DFT results

When glassy carbon-hydrogen (91 at.% C and 9 at.% H, 2.639 g/cm3) is calculated with r²SCAN+rVV10 (remark: a learned potential made the glass), the k_min(300 K) in the Cahill-Pohl model is 1.9 W/(m K), the κ_min (Cahill-Pohl, high-T limit) is 4.6 W/(m K), the longitudinal speed of sound is 13.6 km/s and the transverse sound velocity is 8.09 km/s. We ran r²SCAN+rVV10 on glassy Bi0.53Pb0.28Al0.19O1.36 (remark: a learned potential made the glass) and found that its k_min(300 K) in the Cahill-Pohl model is 0.44 W/(m K), its κ_min (Cahill-Pohl, high-T limit) is 0.45 W/(m K), its longitudinal speed of sound is 2.68 km/s and its transverse sound velocity is 1.44 km/s. When glassy Ti0.63Nb0.24La0.13O2.06 is calculated with r²SCAN+rVV10 (remark: a learned potential made the glass), the k_min(300 K) in the Cahill-Pohl model is 1.0 W/(m K), the κ_min (Cahill-Pohl, high-T limit) is 1.2 W/(m K), the longitudinal speed of sound is 5.70 km/s and the transverse sound velocity is 3.02 km/s. We ran r²SCAN+rVV10 on glassy Te0.62As0.25Ge0.07Sb0.06 (remark: a learned potential made the glass; its conductivities tend to be high) and found that its k_min(300 K) in the Cahill-Pohl model is 0.24 W/(m K), its κ_min (Cahill-Pohl, high-T limit) is 0.25 W/(m K), its longitudinal speed of sound is 2.21 km/s and its transverse sound velocity is 1.20 km/s.